Computed values

Compound  Symmetry  Functional  Result
orthorhombic PtPdYLa  Amm2, #38  DFT-r2SCAN  interband ε_2 at 0.5 eV 55; interband ε_2 at 0.75 eV 42; interband ε_2 at 1 eV 20; interband ε_2 at 1.25 eV 13; interband ε_2 at 1.5 eV 11; interband ε_2 at 2 eV 15
hexagonal Ga3RuCo2Zr3  P-62m, #189  DFT-r2SCAN  interband ε_2 at 3 eV 23; interband ε_2 at 5 eV 10